| compound | case | functional | electron affinity [eV] |
|---|---|---|---|
| tin(IV) sulfide | nanosheet, +4.5% equibiaxial in-plane strain | PBEsol+D3(BJ) | 5.41 |